Simulation summary

formula  system  functional  remark  result
gaseous InCl(OH2)  name: aquachloroindium  binary-encounter-Bethe (BEB) theory on G0W0 levels//ωB97X-D3(BJ)  this method missed its lab check  maximum total electron ionization cross section σ_max 10.8 Å²
gaseous Ir(C5Me5)(CO)2  name: dicarbonyl(pentamethylcyclopentadienyl)iridium  G0W0@ωB97X-D3(BJ)//ωB97X-D3(BJ)  not checked against measurements  IE of occupied level 25, numbered from the top with degenerate levels merged 20.5 eV; IE of occupied level 26, numbered from the top with degenerate levels merged 23.1 eV; IE of occupied level 27, numbered from the top with degenerate levels merged 23.3 eV; IE of occupied level 28, numbered from the top with degenerate levels merged 24.7 eV; IE of occupied level 29, numbered from the top with degenerate levels merged 27.5 eV; IE of occupied level 30, numbered from the top with degenerate levels merged 33.6 eV
fluorinated monoclinic HfO₂(-111) surface (18.3 F/nm²)  surface Hf atom (bonded to 3 O and 4 F, and to As of the adsorbate; 2.1 Å below the adsorbate-free surface's top heavy atom) beside intact adsorbed AsH3, coverage 0.76 per nm²  PBEsol ΔSCF on r²SCAN+rVV10 geometries  its lab check passed, but had no case like this; the surface is metastable, as it has a lower form; its calibration, in a metal, may not carry over; a bond of the surface opens; less sure for a transition metal in a compound  binding energy Eb of the hafnium 4f7/2 level with respect to the vacuum level of the surface without adsorbates (calibrated to one measured line) 24.16 eV
Si (Fd-3m) with Pb on 0.781% of the Si sites (3.9×10²⁰ cm⁻³)  periodic array of neutral dopants, at the undoped r2SCAN lattice, no spin-orbit coupling  HSE06 on r²SCAN geometries  this method missed its lab check  calculated energy gap change due to doping, between the band edges of host character -0.046 eV
O grain boundary diffusion along the Σ9 (221)[1-10] symmetric tilt boundary in fcc Au  -  r²SCAN  this method missed its lab check  [1-10] diffusion activation energy, migration plus any defect formation 0.17 eV; [11-4] diffusion activation energy, migration plus any defect formation 0.65 eV; minimum activation energy over directions, referenced to bulk diffusion -0.40 eV; difference between grain-boundary and bulk activation energies plus segregation energy (lowest-barrier direction) -0.78 eV
water attack on cluster-modeled SiO₂ (SiF₃-OSi(OH)₃) with Si-O bond rupture in aqueous solution  6 further explicit waters, in pure water, associative path  ωB97M-V/SMD//B3LYP-D4  this method missed its lab check  Gibbs free energy of the reactant complex relative to the separated reactants at 25 °C 6.1 kJ mol⁻¹; Gibbs energy of activation Δ‡G for TS1 measured from the isolated reactants (formation of the Si-O bond, 25 °C) 12.6 kJ mol⁻¹; ΔG(INT1, adduct) at 25 °C relative to separated reactants -7.4 kJ mol⁻¹; free energy of intermediate 2 (an adduct) with respect to the isolated reactants at 25 °C -10.4 kJ mol⁻¹; G_rel of the 3rd TS (H transfer, T = 25 °C, zero at separated reactants) 17.8 kJ mol⁻¹; Gibbs free energy of the third intermediate (adduct) relative to the separated reactants at 25 °C 15.0 kJ mol⁻¹
amorphous Ga2O3  O atom (bonded to 2 Ga; to 3 Ga without the defect; 2.95 Å from the defect) at an O vacancy holding two H (charge +2; as one H on metal and a hydroxyl; the missing O was bonded to 3 Ga; nearest metals Ga at 1.7 Å, Ga at 2.1 Å, Ga at 2.9 Å, Ga at 3.3 Å and Ga at 3.4 Å)  LAK on r²SCAN geometries  such values missed their lab check; a learned potential made the glass  C_Q(¹⁷O) 5.21 MHz
CH3CHCH2 adsorbed on Ir(211) precovered with 7.3 CO per nm²  1.09 nm² cell  r²SCAN+rVV10//rev-vdW-DF2  the same calculation in rev-vdW-DF2 missed its lab check on clean surfaces; the layer rearranges into a higher form than its reference, and a lower one may exist; the layer has a lower arrangement that the search missed  chemisorption or physisorption energy (negative if bound) -1.73 eV; adsorption energy difference from the bare surface (positive if weaker) 0.55 eV